CsAuI4O12 (P-1) was studied in r2SCANh, where its E_f equals -0.4 eV/atom. Within r2SCAN+U, RbLiFe2O4 (P1) is found to have an E_f of -1.8 eV/atom. Cs3CoFe3O8 (P1) was studied in r2SCAN+U, where its E_f equals -1.6 eV/atom. LuNbO3 (Ima2) was studied in r2SCAN, where its E_f equals -3.3 eV/atom.